DFT results

CuRu3O12 (R3c) by r2SCAN+U → average volume per atom 18.6 Å3/atom